According to r2SCAN meta-GGA, In3Sn4 in I4/mmm, No. 139 has a cell volume per atom of 27.1 A^3/atom.

According to r2SCAN meta-GGA, YNiSn2 in Cmcm, No. 63 has a cell volume per atom of 21.9 A^3/atom.